Simulation summary

Au2MgO4 (I41, No. 80) by r2SCAN → calculated band gap 1.86 eV